With MS2, we obtain for tetragonal KO₂ a spin moment of O of 0.31 μB.